First-principles data

Within LAK on r2SCAN geometries, a Ga atom (bonded to 4 O; 3.82 Å from the defect) at an O vacancy (charge +2; the missing O was bonded to 1 In, 1 Ga and 1 Zn; nearest metals Zn at 2.3 Å, Zn at 2.8 Å, Ga at 3.0 Å, Ga at 3.0 Å and In at 3.2 Å) in amorphous InGaZnO4 (cooled at 3 K/ps) (remark: such values missed their lab check; a learned potential made the glass) is found to have a quadrupole coupling C_Q of ⁷¹Ga of -16.1 MHz.